Computed values

| Compound | Case | Functional | Remark | Result |
|---|---|---|---|---|
| the reaction RhCl(CO)2* + H* → Rh(CO)2* + HCl* on Si-terminated MnP-type RhSi(011) (axes b < a < c) | - | harmonic transition-state theory on RPBE//rev-vdW-DF2 | - | log10 of the forward rate constant in s⁻¹ (200 °C, per site at unit coverages) 5.3; log10 of the forward rate constant in s⁻¹ (300 °C, per site at unit coverages) 7.0; log10 of the forward rate constant in s⁻¹ (400 °C, per site at unit coverages) 8.2; log10 of the backward rate constant in s⁻¹ (300 °C, per site at unit coverages) 8.1 |
| amorphous Al2O3 surface model with OH at 7.2 nm⁻² and a bound Mo(C6H6) species produced from Mo(C6H6)2 with loss of C6H6 | reaction Mo(C6H6)* + H2 → MoH(C6H6)* + H* (with that H on an atom that held the fragment), lateral cell area 1.11 nm², under 10 Pa of gas | transition-state theory on rev-vdW-DF2//r²SCAN+rVV10 | not checked against measurements; a lower path may exist; one patch of a glass that a learned potential made; the precursor's own reaction is doubtful; the product can fall back, so it assumes a further step that takes 1 s; the saddle may be that of another motion; the slab has a lower form; with estimated vibrations | log10 of the net rate per site in s⁻¹, ignoring competing reactions (150 °C) -21.7; log10 of the net rate per site in s⁻¹, ignoring competing reactions (250 °C) -19.7; log10 of the net rate per site in s⁻¹, ignoring competing reactions (350 °C) -18.4; log10 of the net rate per site in s⁻¹, ignoring competing reactions (450 °C) -17.4 |